1. pristine copper (111) substrate, surface Cu atom (bonded to 9 Cu, and to Cl of the adsorbate; level with the adsorbate-free surface's top heavy atom; one of 5 alike) beside the adsorbed product of the step WCl5 → WCl4* + Cl*, surface coverage 1.14 nm⁻²: r2SCAN on r2SCAN+rVV10 geometries (remark: may be in another magnetic state; the product may have lower forms) Cu Bader charge (ground state) 0.14 e, final-state Bader charge of Cu, including the core-hole charge 0.64 e, full span of initial-state Cu 2p3/2 XPS shifts within the set of like atoms (highest − lowest) 0.08 eV